DFT results

We ran HSE06 on r2SCAN geometries on an O atom (bonded to 4 In; 3.35 Å from the defect) at an O vacancy holding two H (charge +2; as one H on metal and a hydroxyl; the missing O was bonded to 1 In and 3 Zn; nearest metals Zn at 1.7 Å, In at 1.9 Å, Zn at 2.2 Å, Zn at 2.7 Å and In at 3.3 Å) in non-crystalline In-Zn oxide of metal composition In:Zn = 1:2 (remark: such values missed their lab check; a learned potential made the glass) and found that its quadrupole coupling C_Q of ¹⁷O is -3.09 MHz.

When an O atom (bonded to 2 In and 2 Zn; 3.81 Å from the defect) at an O vacancy holding one H (charge +1; as H on metal; the missing O was bonded to 2 In, 1 Ga and 1 Zn; nearest metals In at 2.0 Å, In at 2.1 Å, Ga at 2.7 Å, Zn at 2.9 Å and Zn at 3.0 Å) in amorphous oxide with a metal composition of In:Ga:Zn = 3:2:1 is calculated with LAK on r2SCAN geometries (remark: such values missed their lab check; a learned potential made the glass), the quadrupole coupling C_Q of ¹⁷O is 2.15 MHz.

When an O atom (bonded to 4 Zn at 1.90 to 2.07 Å) in non-crystalline Ga-Zn oxide of metal composition Ga:Zn = 1:2 (no defects, quench #6) is calculated with r2SCAN meta-GGA (remark: such values missed their lab check; a learned potential made the glass), the quadrupole coupling C_Q of ¹⁷O is 1.51 MHz and the field-gradient asymmetry η is 0.53.

When an O atom (bonded to 3 In and 1 Ga at 1.98 to 2.27 Å) in non-crystalline In-Ga oxide of metal composition In:Ga = 2:1 (no defects, quench #8) is calculated with HSE06 on r2SCAN geometries (remark: such values missed their lab check; a learned potential made the glass), the quadrupole coupling C_Q of ¹⁷O is 2.93 MHz.

We ran r2SCAN meta-GGA on an O atom (neighbours Ga at 1.82 Å (which has 4 O), Zn at 1.91 Å (4 O), In at 2.08 Å (4 O); 3.29 Å from the defect) at an O vacancy holding two H (charge 0; as two H on metals; the missing O was bonded to 4 Zn; nearest metals Zn at 1.8 Å, Zn at 2.1 Å, Zn at 2.4 Å, Zn at 2.8 Å and Ga at 3.4 Å) in amorphous oxide with a metal composition of In:Ga:Zn = 1:3:6 (remark: such values missed their lab check; a learned potential made the glass) and found that its quadrupole coupling C_Q of ¹⁷O is 5.10 MHz and its field-gradient asymmetry η is 0.12.

When an O atom (bonded to 4 In; 3.87 Å from the defect) at interstitial H (charge +1; as a hydroxyl; nearest metals Ga at 2.5 Å, Ga at 2.6 Å, Ga at 2.6 Å, Zn at 2.7 Å and In at 2.8 Å) in amorphous oxide with a metal composition of In:Ga:Zn = 2:3:1 is calculated with HSE06 on r2SCAN geometries (remark: such values missed their lab check; a learned potential made the glass), the quadrupole coupling C_Q of ¹⁷O is -1.73 MHz.

We ran LAK on r2SCAN geometries on an O atom (bonded to 2 In and 1 Ga; 2.85 Å from the defect) at an O vacancy with one H 3.3 Å away (charge -1; as H on metal; the missing O was bonded to 2 Ga and 1 Zn; the metals nearest to the vacant site are Ga at 1.6 Å, In at 2.0 Å, Ga at 2.2 Å, Zn at 3.3 Å and In at 3.7 Å) in amorphous oxide with a metal composition of In:Ga:Zn = 10:1:1 (remark: such values missed their lab check; a learned potential made the glass; it may ionize in a larger cell; metals trap two of the electrons, and in HSE06 such forms are almost never as stable as charge +1; includes a lasting rearrangement of the glass) and found that its quadrupole coupling C_Q of ¹⁷O is 5.33 MHz.

We ran r2SCAN meta-GGA on an O atom (bonded to 3 Ga at 1.85 to 1.91 Å) in non-crystalline Ga-Zn oxide of metal composition Ga:Zn = 1:1 (no defects, quench #7) (remark: such values missed their lab check; a learned potential made the glass) and found that its quadrupole coupling C_Q of ¹⁷O is 5.57 MHz and its field-gradient asymmetry η is 0.11.

When an O atom (bonded to 3 Ga; 3.65 Å from the defect) at interstitial H (charge -1; as a hydroxyl; nearest metals Ga at 2.4 Å, Zn at 2.6 Å, Zn at 2.7 Å, Zn at 3.1 Å and Ga at 3.2 Å) in amorphous Ga-Zn oxide (Ga:Zn = 2:1) is calculated with LAK on r2SCAN geometries (remark: such values missed their lab check; a learned potential made the glass; metals trap two of the electrons), the quadrupole coupling C_Q of ¹⁷O is 4.65 MHz.

We ran HSE06 on r2SCAN geometries on an O atom (bonded to 3 In and 1 Zn; 3.45 Å from the defect) at interstitial H (charge +1; as a hydroxyl; nearest metals In at 2.7 Å, In at 2.8 Å, Zn at 2.8 Å, Zn at 2.8 Å and Ga at 3.1 Å) in amorphous oxide with a metal composition of In:Ga:Zn = 2:1:3 (remark: such values missed their lab check; a learned potential made the glass; includes a lasting rearrangement of the glass) and found that its quadrupole coupling C_Q of ¹⁷O is -0.37 MHz.

We ran r2SCAN meta-GGA on an O atom (bonded to 1 In and 2 Ga at 1.88 to 2.16 Å) in non-crystalline In-Ga oxide of metal composition In:Ga = 1:1 (no defects, quench #5) (remark: such values missed their lab check; a learned potential made the glass) and found that its quadrupole coupling C_Q of ¹⁷O is 5.30 MHz and its field-gradient asymmetry η is 0.11.

When an O atom (bonded to 1 In and 2 Ga; 2.75 Å from the defect) at an O vacancy (charge 0; the missing O was bonded to 1 In and 2 Ga; nearest metals Ga at 1.5 Å, In at 1.5 Å, Ga at 2.5 Å, Ga at 3.3 Å and In at 3.4 Å) in non-crystalline In-Ga oxide of metal composition In:Ga = 1:2 is calculated with LAK on r2SCAN geometries (remark: such values missed their lab check; a learned potential made the glass), the quadrupole coupling C_Q of ¹⁷O is 4.64 MHz.